First-principles data

Compound & System & Functional & Remark & ¹⁷O quadrupolar coupling constant C_Q [MHz] \\
\hline
a-InGaZnO$_4$ cooled at a rate of 270 × 10¹² K/s & O atom (bonded to 1 In and 2 Ga; 2.79 Å from the defect) at an O vacancy holding two H (charge +2; as one H on metal and a hydroxyl; the missing O was bonded to 2 Ga and 1 Zn; nearest metals Ga at 1.8 Å, Zn at 1.9 Å, Ga at 2.4 Å, In at 2.8 Å and Zn at 3.6 Å) & HSE06 on r2SCAN geometries & such values missed their lab check; a learned potential made the glass; includes a lasting rearrangement of the glass & -4.03 \\